formula & space group & system & functional & result \\
\hline
C1 Co1 Gd1 (101) surface & No. 131 & outermost layer a half-occupied layer of Co, subsurface Gd & r2SCAN meta-GGA & Δz of surface Co (positive away from the slab center) -0.59 angstrom \\
rhombohedral graphite (C) & No. 166 & (0001) surface plane, outermost layer C, subsurface C & r2SCAN+rVV10 & Δz of surface C (positive away from the slab center) 0.00 angstrom \\
Co2 Ge3 Y3 (010) surface & No. 63 & outermost layer 2 Y, subsurface 2 Ge & r2SCAN meta-GGA & Δz of surface Y (positive away from the slab center) -0.12 angstrom \\
Rh5B4 & P63/mmc & (0001) surface, ending in Rh over B & r2SCAN meta-GGA & Δz of surface Rh (positive away from the slab center) 0.00 angstrom \\
Br9 Cr2 Cs3 (0001) surface & No. 194 & outermost layer Cs, subsurface 3 Br & r2SCAN+U+rVV10 & Δz of surface Cs (positive away from the slab center) -0.14 angstrom \\
molysite (FeCl3) & R-3 & (10-14) surface, ending in Cl over FeCl2 & r2SCAN+U+rVV10 & Δz of surface Cl (positive away from the slab center) -0.05 angstrom \\
LaPdGa6 & P4/mmm & (102) surface, ending in Ga over Ga and Ga & r2SCAN meta-GGA & Δz of surface Ga (positive away from the slab center) -0.43 angstrom \\
Ga2 O14 P4 Sr1 (112) surface & No. 2 & outermost layer O, subsurface a half-occupied layer of O and O & r2SCAN meta-GGA & Δz of surface O (positive away from the slab center) 0.55 angstrom \\
Y6PdTe2 & Pnma & (001) surface, ending in Te over Y and Y & r2SCAN+rVV10 & Δz of surface Te (positive away from the slab center) -0.08 angstrom \\
Bi2 Cl1 Er1 O4 (001) surface & No. 123 & outermost layer a half-occupied layer of Cl, subsurface Bi & r2SCAN meta-GGA & Δz of surface Cl (positive away from the slab center) -0.34 angstrom \\
Ba2 Mn1 O3 (001) surface & No. 15 & outermost layer O, subsurface Ba & r2SCAN+U & Δz of surface O (positive away from the slab center) -0.20 angstrom \\
Mg1 N6 Sc5 (131) surface & No. 12 & outermost layer Mg1 N6 Sc5, subsurface Mg1 N6 Sc5 & r2SCAN meta-GGA & Δz of surface N (positive away from the slab center) -0.02 angstrom; Δz of surface Sc (positive away from the slab center) -0.05 angstrom; Δz of surface Mg (positive away from the slab center) -0.10 angstrom \\
Ge1 S5 Sc7 (100) surface & No. 63 & outermost layer Ge1 S5 Sc7, subsurface Ge1 S5 Sc7 & r2SCAN meta-GGA & Δz of surface Ge (positive away from the slab center) 0.03 angstrom; Δz of surface S (positive away from the slab center) 0.07 angstrom \\
Ba4 Ir3 O10 (001) surface & No. 64 & outermost layer a half-occupied layer of O, subsurface O & r2SCAN meta-GGA & Δz of surface O (positive away from the slab center) -0.28 angstrom \\
Ba8Pt3P & R-3m & (0001) surface, ending in 4 Ba over Pt3P & r2SCAN+rVV10 & Δz of surface Ba (positive away from the slab center) 0.00 angstrom \\
Cu1 K2 Nb1 S4 (001) surface & No. 70 & outermost layer K, subsurface 2 S & r2SCAN+rVV10 & Δz of surface K (positive away from the slab center) -0.18 angstrom \\
Bi-IV (101) surface & No. 64 & outermost layer Bi, subsurface Bi and Bi & r2SCAN+rVV10 & Δz of surface Bi (positive away from the slab center) -0.22 angstrom \\
Mg1 Nb2 O4 (011) surface & No. 57 & outermost layer a half-occupied layer of Nb, subsurface 2 O, MgNb, 2 O and Nb & r2SCAN meta-GGA & Δz of surface Nb (positive away from the slab center) -0.01 angstrom \\
CrVO4-type VPO4 & Cmcm & (001) surface, ending in half a plane of V over O & r2SCAN+U & Δz of surface V (positive away from the slab center) -0.36 angstrom \\
In1 La2 Ni2 (100) surface & No. 127 & outermost layer La, subsurface Ni & r2SCAN meta-GGA & Δz of surface La (positive away from the slab center) 0.03 angstrom \\
Li2AgSn & F-43m & (100) surface, ending in half a plane of LiAg over LiSn & r2SCAN meta-GGA & Δz of surface Li (positive away from the slab center) 0.03 angstrom; Δz of surface Ag (positive away from the slab center) -0.44 angstrom \\
Ir1 Ta1 (100) surface & No. 51 & outermost layer Ir1 Ta1, subsurface Ir1 Ta1 & r2SCAN meta-GGA & Δz of surface Ta (positive away from the slab center) 0.11 angstrom; Δz of surface Ir (positive away from the slab center) -0.18 angstrom \\
Cs2 H2 O14 P4 Si1 (100) surface & No. 2 & outermost layer HO₂, subsurface O, CsO₃, Cs, 2 P, P, P and 4 O & r2SCAN meta-GGA & Δz of surface O (positive away from the slab center) -0.07 angstrom; Δz of surface H (positive away from the slab center) -0.10 angstrom \\
C₇H₉BrCuN (100) surface & No. 15 & outermost layer 2 H, subsurface 2 H and 2 C & r2SCAN+rVV10 & Δz of surface H (positive away from the slab center) 0.03 angstrom \\
Ag1 F6 Mg1 Ni1 (010) surface & No. 15 & outermost layer Mg, subsurface 2 F and NiF₂ & r2SCAN+U & Δz of surface Mg (positive away from the slab center) -0.26 angstrom \\
BaCu2Si2O7 & Pnma & (001) surface, ending in 2 O over BaO2 (out of BaSi2O2), O, 2 Si (out of BaSi2O2) and 2 Cu & r2SCAN meta-GGA & Δz of surface O (positive away from the slab center) -0.65 angstrom \\
Mg5In3 & Fmmm & (111) surface, ending in half a plane of In over Mg, In and Mg & r2SCAN meta-GGA & Δz of surface In (positive away from the slab center) -0.20 angstrom \\
Al1 Be1 H1 O5 Si1 (001) surface & No. 14 & outermost layer H, subsurface O & r2SCAN meta-GGA & Δz of surface H (positive away from the slab center) 0.20 angstrom \\
Rh1 Sn1 Yb1 (10-10) surface & No. 189 & outermost layer Yb, subsurface Rh & r2SCAN meta-GGA & Δz of surface Yb (positive away from the slab center) -0.12 angstrom \\
Mg6 S1 Se5 (131) surface & No. 12 & outermost layer Mg6 S1 Se5, subsurface Mg6 S1 Se5 & r2SCAN meta-GGA & Δz of surface Mg (positive away from the slab center) -0.14 angstrom; Δz of surface Se (positive away from the slab center) 0.11 angstrom; Δz of surface S (positive away from the slab center) -0.04 angstrom \\
Hg3 S4 Tl2 (100) surface & No. 15 & outermost layer TlS, subsurface S & r2SCAN+rVV10 & Δz of surface S (positive away from the slab center) 0.11 angstrom; Δz of surface Tl (positive away from the slab center) -0.11 angstrom \\
Se3 Sn2 Sr1 (101) surface & No. 71 & outermost layer SnSe, subsurface SrSe & r2SCAN+rVV10 & Δz of surface Se (positive away from the slab center) -0.13 angstrom; Δz of surface Sn (positive away from the slab center) -0.26 angstrom \\